In7Sn2 (P-31m) (-0.8% biaxial strain in the (11-20) plane) was studied in DFT (PBEsol), where its E_strain equals 0.686 meV per atom and its mean in-plane normal stress in the tension-positive convention equals -0.631 GPa.
NaZn2GaO4 (I-42m, no. 121) (biaxially strained by -1% in the (110) plane) was studied in DFT (LDA), where its E_strain equals 1.020 meV per atom and its mean in-plane normal stress in the tension-positive convention equals -1.355 GPa.
Within DFT (PBEsol), MgCd2SeSTe (Cm, no. 8) (biaxially strained by +2% in the (001) plane) is found to have an E_strain of 3.817 meV per atom and a mean in-plane normal stress in the tension-positive convention of 1.071 GPa.
Within DFT (PBEsol), IrAsTe (Pmn21, no. 31) (biaxially strained by -1% in the (100) plane) is found to have an E_strain of 3.659 meV per atom and a mean in-plane normal stress in the tension-positive convention of -2.933 GPa.
Within r²SCAN+SOC, chalcopyrite copper gallium ditelluride (+3% [110] uniaxial strain, lateral dimensions fixed) is found to have an E_strain of 7.086 meV per atom and a uniaxial stress (+ tensile, − compressive) of 2.684 GPa.
Within DFT (r2SCAN), MgZn3S2Te2 (C2) (+1.6% uniaxial strain along [100], other dimensions held) is found to have an E_strain of 1.743 meV per atom and a uniaxial stress (+ tensile, − compressive) of 1.399 GPa.
ω-titanium (+1.2% uniaxial strain parallel to [1-100]) was studied in GFN1-xTB (tight binding), where its E_strain equals 1.692 meV per atom and its uniaxial stress (+ tensile, − compressive) equals 1.778 GPa.
Within SOGGA, KRbLaYTe4 (P2/m, no. 10) (biaxially strained by +0.8% in the (001) plane) is found to have an E_strain of 0.725 meV per atom and a mean in-plane normal stress in the tension-positive convention of 0.411 GPa.
Si3C (P-4m2) (+1.6% biaxial strain in the (001) plane) was studied in PET-OMat-S (machine-learned potential), where its E_strain equals 3.974 meV per atom and its mean in-plane normal stress in the tension-positive convention equals 2.696 GPa.
GaAlBAs3 (P3m1, no. 156) (biaxially strained by -1.5% in the (0001) plane) was studied in SOGGA11, where its E_strain equals 5.046 meV per atom and its mean in-plane normal stress in the tension-positive convention equals -2.721 GPa.
GeSi7 (P-4m2) (-4.5% uniaxial strain along [001], other dimensions held) was studied in DFT (PBEsol), where its E_strain equals 19.68 meV per atom and its uniaxial stress (+ tensile, − compressive) equals -6.823 GPa.
chalcopyrite GaAlP2 (biaxially strained by -1.5% in the (001) plane) was studied in MACE-MPA-0 (machine-learned potential), where its E_strain equals 3.489 meV per atom and its mean in-plane normal stress in the tension-positive convention equals -1.813 GPa.
Within DFT (PBEsol), Cd2Fe3Si (R-3m, no. 166) (biaxially strained by +2.4% in the (0001) plane) (remark: doubtful) is found to have an E_strain of 12.04 meV per atom.
TiAg (Pmma, no. 51) (biaxially strained by +1.2% in the (010) plane) was studied in EAM (force field), where its E_strain equals 2.844 meV per atom and its mean in-plane normal stress in the tension-positive convention equals 2.135 GPa.
SnS2 (tin(IV) sulfide) (R-3m, no. 166) (under biaxial strain of +1.6% in the (0001) plane, other dimensions fixed) was studied in PET-MAD-S 1.6+D3(BJ) (machine-learned potential), where its E_strain equals 6.235 meV per atom and its mean in-plane normal stress in the tension-positive convention equals 2.633 GPa.
CdHfO3 (cadmium hafnate) (R-3, no. 148) (biaxially strained by +1.6% in the (10-10) plane) was studied in DFT (PBEsol), where its E_strain equals 4.079 meV per atom and its mean in-plane normal stress in the tension-positive convention equals 3.079 GPa.
BaYCuS3 (Cmcm, no. 63) (under +1.12% shear between [001] and [010]) was studied in DFT (PBEsol), where its E_strain equals 0.095 meV per atom and its shear component of the stress tensor equals 0.125 GPa.
Within CHGNet 0.3.0 (machine-learned potential), L12 Ni3Ge (biaxially strained by -4.5% in the (111) plane) is found to have an E_strain of 37.30 meV per atom and a mean in-plane normal stress in the tension-positive convention of -14.84 GPa.
MgZnO2 (Pmn21, no. 31) (under biaxial strain of +1.6% in the (001) plane, other dimensions fixed) was studied in DFT (r2SCAN), where its E_strain equals 5.497 meV per atom and its mean in-plane normal stress in the tension-positive convention equals 4.480 GPa.
tetradymite-type Bi2Te2Se (R-3m, no. 166) (under +5.4% shear between [11-20] and [1-100]) was studied in rev-vdW-DF2, where its E_strain equals 8.162 meV per atom and its shear component of the stress tensor equals 1.424 GPa.
CuAu-type NbIr (biaxially strained by -0.8% in the (110) plane) was studied in PET-OMAD-S (machine-learned potential), where its E_strain equals 1.559 meV per atom and its mean in-plane normal stress in the tension-positive convention equals -2.276 GPa.
zinc-blende SiGe (F-43m, no. 216) (under +1.2% shear between [001] and [110]) was studied in PET-MAD-S 1.6 (machine-learned potential), where its E_strain equals 0.542 meV per atom and its shear component of the stress tensor equals 0.689 GPa.
Within DFT (LDA), Mg2Si (dimagnesium silicide) (Fm-3m, no. 225) (under biaxial strain of +2% in the (001) plane, other dimensions fixed) is found to have an E_strain of 7.232 meV per atom and a mean in-plane normal stress in the tension-positive convention of 2.757 GPa.
Within rSCAN, zinc-blende aluminium phosphide (F-43m, no. 216) (-1% uniaxial strain parallel to [110]) is found to have an E_strain of 0.932 meV per atom and a uniaxial stress (+ tensile, − compressive) of -1.401 GPa.
Within DFT (PBEsol), α-NaFeO2-type SrHfN2 (R-3m) (-1% biaxial strain in the (0001) plane) is found to have an E_strain of 3.645 meV per atom and a mean in-plane normal stress in the tension-positive convention of -4.023 GPa.
rock-salt PbSe (Fm-3m) (-2.4% biaxial strain in the (110) plane) was studied in GFN1-xTB (tight binding), where its E_strain equals 17.52 meV per atom and its mean in-plane normal stress in the tension-positive convention equals -4.653 GPa.
Within DFT (PBEsol), K2TlAsCl6 (R3, no. 146) (biaxially strained by -0.8% in the (11-20) plane) is found to have an E_strain of 0.263 meV per atom and a mean in-plane normal stress in the tension-positive convention of -0.175 GPa.
Within PET-MAD-S 1.6+D3(BJ) (machine-learned potential), rock-salt CdS (Fm-3m) (+0.5% uniaxial strain along [110]) is found to have an E_strain of 0.137 meV per atom and a uniaxial stress (+ tensile, − compressive) of 0.466 GPa.
Within DFT (r2SCAN), ScAl2CNO (R-3m) (+1.5% uniaxial strain along [11-20]) is found to have an E_strain of 2.595 meV per atom and a uniaxial stress (+ tensile, − compressive) of 4.950 GPa.
Within DFT (r2SCAN), Li2O (lithia) (Fm-3m, no. 225) (under +4.5% shear between [001] and [110]) is found to have an E_strain of 3.203 meV per atom and a shear component of the stress tensor of 2.857 GPa.
Within PET-MAD-S 1.6 (machine-learned potential), Hg2Mg2Se3Te (P-4m2) (+0.8% biaxial strain in the (100) plane) is found to have an E_strain of 0.842 meV per atom and a mean in-plane normal stress in the tension-positive convention of 0.568 GPa.
InCl (indium monochloride) (Cmcm, no. 63) (biaxially strained by +1.5% in the (001) plane) was studied in DFT (r2SCAN), where its E_strain equals 0.625 meV per atom and its mean in-plane normal stress in the tension-positive convention equals 0.218 GPa.